| formula | case | functional | remark | result |
|---|---|---|---|---|
| gaseous C3F8 | name: octafluoropropane | G0W0@ωB97X-D3(BJ)//ωB97X-D3(BJ) | - | binding energy of occupied level 7, counted from the highest, with levels of like energy grouped 18.1 eV |
| c-BN | B antisite on the N site (BN), charge +3, spin 1/2, about C1 symmetry, nucleus: B with 3 N at 1.48 to 1.60 Å and 1 B at 1.67 Å, 1.67 Å from the atom with the most spin | DFT-HSE06 | this charge is never the stable one; in a test radical the isotropic part was over 25% off the all-electron value | boron-11 hyperfine tensor eigenvalue closest to zero 23.3 MHz; boron-11 HFC principal value (second largest in magnitude) 24.8 MHz; ¹¹B principal hyperfine component A_zz (largest in magnitude) 61.5 MHz; core contribution to A_iso(¹¹B) -14.1 MHz |
| gas-phase conversion of SiBr(NH2)3 to Si(NH2)4 via protonolysis by NH3 with release of HBr | - | PW6B95-D3(BJ)//ωB97X-D3(BJ) | the same calculation in ωB97M-V missed its lab check on activation energies | TS enthalpy at 298 K relative to separated reactants (singlet pathway, step 1 of 2) 48.7 kJ/mol |
| gaseous BH2(NEt2) | name: (diethylamino)borane | G0W0@ωB97X-D3(BJ)//ωB97X-D3(BJ) | not checked against measurements | binding energy of occupied level 14, counted from the highest, with levels of like energy grouped 21.1 eV; binding energy of occupied level 15, counted from the highest, with levels of like energy grouped 23.4 eV; binding energy of occupied level 16, counted from the highest, with levels of like energy grouped 24.6 eV; binding energy of occupied level 17, counted from the highest, with levels of like energy grouped 28.3 eV |